{"compound": "cubic titanium orthosilicate", "space_group": "F-43m", "system": "cell parameters taken from HfSiO4", "method": "PBE+U", "calculated E_gap [eV]": 3.53}